crystal & space group & theory & computed V(∂E$_{g}$^dir/∂V) [eV] & K [GPa] \\
\hline
K$_{2}$Be(SeO$_{4}$)$_{2}$·2H$_{2}$O & P2$_{1}$/c & r2SCAN & -1.03 & 25.9 \\